- amorphous SiO2 with 4.1 OH per nm², reaction [C4H9O3P]H* + MoCl5 → [C4H9O3P]MoCl4* + HCl at a full inhibitor layer of butylphosphonic acid (bound by BuPO3H2 + OH* → PC4H10O3* + H2O; 3.4 per nm²), 1.45 nm² cell, gas at 10 Pa: transition-state theory on rev-vdW-DF2//r²SCAN+rVV10 (remark: not checked against measurements; an unconfirmed saddle; one patch of a glass that a learned potential made; the slab has a lower form; with estimated vibrations) Arrhenius activation energy for reaction from the adsorbed state (400 °C) 0.52 eV, base-10 logarithm of the unimolecular rate constant from the adsorbed state in s⁻¹ at 400 °C 8.3, log10 of the probability of reaction per gas-surface collision at 400 °C -5.4